Computed values

PbCdF4 in P4/mmm, #123
functional: LAK
me*: 0.48 m₀

Ge8H19AlCl2N2 in P2_1, #4
functional: r2SCAN+D3(BJ)
remark: doubtful
me*: 1.70 m₀